We ran r2SCAN+rVV10 on the band of the wag of PH2 bonded to Ge (one mode per cell) at the reacting site after the step PH3(g) → PH2* + H* (at two bonded surface atoms (bare Ge and bare Ge)) on otherwise hydrogen-terminated Ge(110) surface (1.4 nm² surface cell) (remark: not checked against measurements; this method's intensities are noisy on Si and Ge, and weak ones by twofold or more; the product may have lower forms) and found that its infrared intensity (per cell, field normal to the surface) is 3.1 km/mol.

When the band of the antisymmetric C-H stretch of CH3 bonded to N (the highest in wavenumber of 3 such; one mode per cell) at the reacting site after the step O-H* + Mo(NtBu)2(NMe2)2 → O-Mo(NtBu)2(NMe2)* + HNMe2 on alpha-cristobalite SiO<sub>2</sub> (101) surface carrying 4.9 × 10¹⁴ single silanols/cm² (1.6 nm² surface cell) is calculated with r2SCAN+rVV10 (remark: not checked against measurements; the product may have lower forms), the infrared intensity (per cell, field normal to the surface) is 0.4 km/mol.

We ran PBEsol on the band of the antisymmetric Si-N stretch of N bonded to Hf and two Si (one mode per cell) at the reacting site after the step N-H* + Hf(OMe)4 → N-Hf(OMe)3* + MeOH on β-Si<sub>3</sub>N<sub>4</sub>(0001) surface terminated with 6.0 NH<sub>2</sub> and 6.0 NH per nm² (1.5 nm² surface cell) (remark: not checked against measurements; the product may have lower forms; rough, from few k-points) and found that its infrared intensity (per cell, summed over both in-plane directions) is 820 km/mol.

When the band of the bend of OH bonded to Si (mixed with the motion of the slab's own bonds; 4 modes per cell) on Si(100)-(2×1) with 0.5 ML OH and 0.5 ML H (one of each on every dimer, OH all on one side of the row) (1.2 nm² surface cell) is calculated with r2SCAN+rVV10 (remark: not checked against measurements; this method's intensities are noisy on Si and Ge, and weak ones by twofold or more), the infrared intensity (per cell, field normal to the surface) is 72 km/mol.

We ran r2SCAN+rVV10 on the band of the bend of OH bonded to Ga (the higher in wavenumber of 2 such; one mode per cell) on amorphous InGaZnO4 with 6.9 OH per nm² (1.2 nm² cell) (remark: not checked against measurements; one small patch, and a learned potential made the glass) and found that its infrared intensity (per cell, field normal to the surface) is 21 km/mol.

When the band of the antisymmetric deformation of CH3 bonded to Si (4 modes per cell) at the reacting site after the step O-H* + SiMe2(NMe2)2 → O-SiMe2(NMe2)* + HNMe2 on hydroxylated (-111) face of monoclinic-phase HfO<sub>2</sub> with singly coordinated OH at 2.3 nm⁻² and bridging OH at 2.3 nm⁻² (1.3 nm² surface cell) is calculated with r2SCAN+rVV10 (remark: not checked against measurements; the product may have lower forms), the infrared intensity (per cell, field normal to the surface) is 2.1 km/mol.

When the band of the O-H stretch of weakly hydrogen-bonded OH bonded to two Al (mixed with the O-H stretch of hydrogen-bonded OH bonded to two Al; one mode per cell) at the reacting site after the step O-H* + SiMe3Cl → O-SiMe3* + HCl on hydroxyl-covered (0001) face of alpha-Al<sub>2</sub>O<sub>3</sub> with 15.3 bridged OH groups/nm² (1.4 nm² surface cell) is calculated with PBEsol (remark: not checked against measurements; the product may have lower forms; rough, from few k-points), the infrared intensity (per cell, summed over both in-plane directions) is 58 km/mol.

When the band of the rock of SiH3 bonded to Si (mixed with the motion of the slab's own bonds; 4 modes per cell) at the reacting site after the step Si2H6(g) → SiH3* + SiH3* (at the two atoms of one dimer (bare Si and bare Si)) on Si<sub>0.25</sub>Ge<sub>0.75</sub>(001)-(2×1) with all other surface sites capped by H (2.5 nm² surface cell) is calculated with PBEsol (remark: not checked against measurements; the product may have lower forms), the infrared intensity (per cell, field normal to the surface) is 0.7 km/mol.

We ran r2SCAN+rVV10 on the band of the Ge-H stretch of GeH bonded to Ge and two Si (one mode per cell) at the reacting site after the step Si-H* + HfCl4 → Si-HfCl3* + HCl on Si0.5Ge0.5(100)-(2×1), with one H on each dimer atom (1.2 nm² cell) (remark: not checked against measurements; this method's intensities are noisy on Si and Ge, and weak ones by twofold or more; one random arrangement of the alloy; the product may have lower forms) and found that its infrared intensity (per cell, field normal to the surface) is 14 km/mol.

We ran r2SCAN+rVV10 on the band of the bend of CH bonded to C and Si (the lower in wavenumber of 2 such; one mode per cell) at the reacting site after the step C2H2(g) → C2H2* (at the two atoms of one dimer (bare Si and bare Si)) on otherwise H-covered 3C-SiC(001)-2×1 (1.5 nm² surface cell) (remark: not checked against measurements; the product may have lower forms) and found that its infrared intensity (per cell, field normal to the surface) is 0.0 km/mol.